DFT results

Compound; Symmetry; Case; Functional; Remark; Result
Co₃Ge; Pm-3m, no. 221; -; DFT-LDA; doubtful; lowest optical phonon at the zone centre (negative if imaginary) 177.5 cm⁻¹
Cu3Au-type VPt₃; -; -2% uniaxial deformation along [111]; PET-OMat-S (machine-learned potential); -; lowest optical phonon at the zone centre (negative if imaginary) 103.9 cm⁻¹
BaSrPdAg; Amm2, no. 38; -; GGA-PBEsol; -; lowest optical phonon at the zone centre (negative if imaginary) 63.75 cm⁻¹
Ga₇P₅Sb₂; R3m, no. 160; -; PET-OMat-S (machine-learned potential); -; "lowest optical phonon at the zone centre (negative if imaginary) 30.08 cm⁻¹; mean lattice thermal conductivity at 300 K 12.70 W/(m K); lattice thermal conductivity across the c axis at 300 K 14.76 W/(m K); lattice thermal conductivity along the c axis at 300 K 8.582 W/(m K); mean lattice thermal conductivity at 300 K with a single isotope of each element 12.97 W/(m K)"
Ca2CuO3; Immm; -; GGA-PBEsol; -; lowest optical phonon at the zone centre (negative if imaginary) 163.0 cm⁻¹
WMoRu₃Ag₃; Amm2, no. 38; -; GGA-PBEsol; -; "lowest optical phonon at the zone centre (negative if imaginary) 84.31 cm⁻¹; electron-phonon coupling constant λ 0.339; electrons' mean free path at 300 K 4.196 nm"
ZrFeRhGa; F-43m, no. 216; -; r2SCAN meta-GGA; -; lowest optical phonon at the zone centre (negative if imaginary) 190.1 cm⁻¹
Al₂NP; P3m1, no. 156; at 1.5 GPa; r2SCAN meta-GGA; -; lowest optical phonon at the zone centre (negative if imaginary) 70.38 cm⁻¹
KBrCl₂; R-3m, no. 166; using the RbBrCl₂ cell parameters; PET-MAD-S 1.6 (machine-learned potential); -; lowest optical phonon at the zone centre (negative if imaginary) 41.23 cm⁻¹
CoNiCuSn₂; P3m1, no. 156; +1% equibiaxial strain in (11-20); CHGNet 0.3.0 (machine-learned potential); -; lowest optical phonon at the zone centre (negative if imaginary) 68.26 cm⁻¹
ZrTeS₄; C2/m, no. 12; -; PET-OMAD-S+D3(BJ) (machine-learned potential); -; lowest optical phonon at the zone centre (negative if imaginary) 59.31 cm⁻¹
Zr₄BN₃; Pm-3m, no. 221; -; PET-OMAD-S (machine-learned potential); -; lowest optical phonon at the zone centre (negative if imaginary) 189.5 cm⁻¹
LaAlBr₆; Fm-3m, no. 225; -; PET-MAD-S 1.6 (machine-learned potential); -; lowest optical phonon at the zone centre (negative if imaginary) -32.92 cm⁻¹
Si₂Se₃; R-3m, no. 166; -; DFT-LDA; -; lowest optical phonon at the zone centre (negative if imaginary) 71.89 cm⁻¹
NbRh; P2/m, no. 10; at 9 GPa; PET-OMat-S (machine-learned potential); -; lowest optical phonon at the zone centre (negative if imaginary) 91.52 cm⁻¹
ordered Mg₀.₅Zn₀.₅In₂O₄; F-43m, no. 216; -1.5% uniaxial deformation along [111]; GGA-PBEsol; -; "lowest optical phonon at the zone centre (negative if imaginary) 76.60 cm⁻¹; mean lattice thermal conductivity at 300 K 16.95 W/(m K); lattice thermal conductivity across the c axis at 300 K 17.01 W/(m K); lattice thermal conductivity along the c axis at 300 K 16.83 W/(m K); mean lattice thermal conductivity at 300 K with a single isotope of each element 17.05 W/(m K)"